Formula, Space group, Case, Functional, Remark, Result
NiGe(210) slab, "P2₁3, no. 198", spin polarisation off, DFT (r2SCAN), -, surface energy 0.57 J/m^2
CsAg5Se3, P42/mnm, -, hybrid DFT (HSE06), -, magnetic moment 0.00 Bohr magnetons per atom
Cd₂PI, "Pna2₁, no. 33", -, DFT (r2SCAN), -, formation enthalpy -0.40 eV per atom
Li5Mg2Cd2ZnTe5Br5, Pmn21, -, DFT (r2SCAN), -, formation enthalpy -1.23 eV per atom
InTi₂N MAX phase(101̄0) slab, -, -, DFT (r2SCAN), "on (10−10), with the saddle 0.34 eV below the gas", activation barrier E_a for dissociative adsorption of H₂O(g) calculated with the r2SCAN functional 0.00 eV
MgSc7In23TcS48, R3, -, DFT (r2SCAN), -, compression modulus 84 GPa
Mo₄BiBa₅O₈F₂₁, "P1, no. 1", -, DFT (r2SCAN), -, shear modulus 21 GPa; Young's modulus 52 GPa
UBC, Cmcm, -, DFT (PBEsol), -, magnetic moment 0.00 Bohr magnetons per atom
Ca5Ag2N4, P4/ncc, -, DFT (r2SCAN), -, mass per unit volume 3.76 g/cm^3; energy relative to competing phases 57 meV atom⁻¹; cohesion energy 3.90 eV per atom
NaOH·H₂O, "Pbca, no. 61", "scheme: MBD-FI, parts: layers", HSE06+TS (on r2SCAN+rVV10's structures), -, HSE06+TS exfoliation energy 43.6 meV Å⁻²
WHf₃₁O₆₄, "P4̄2m, no. 111", -, DFT (r2SCAN), -, mass per unit volume 10.55 g/cm^3; energy relative to competing phases 60 meV atom⁻¹; cohesion energy 7.72 eV per atom
AlSr₃LiSb₂Se₂, "P2/m, no. 10", -, DFT (r2SCAN), -, magnetic moment 0.00 Bohr magnetons per atom
Ta₂Ti₂Sr₃O₁₂, "Pn3̄m, no. 224", -, hybrid DFT (HSE06), -, formation enthalpy -3.17 eV per atom
WSrRaO₅, "Pnma, no. 62", -, DFT (r2SCAN), -, shear modulus 45 GPa; Young's modulus 117 GPa
AlZn₃Pd₄, "P4/mmm, no. 123", -, DFT (r2SCAN), -, volume 14.0 Å^3/atom
Al₂₆MgAs₂₆Te, "F4̄3m, no. 216", -, r2SCANh, -, calculated band gap 2.16 eV